Computed values

Ba<sub>2</sub>Ag<sub>2</sub>Ga<sub>3</sub> [C2/m] / r²SCAN / volume 25.8 Å³ per atom
Ca2Ni [C2/m] / r²SCAN+rVV10 / number of electrons in occupied 3d states per Ni atom 9.2 / mean energy of the filled nickel 3d states measured from the Fermi level -1.47 eV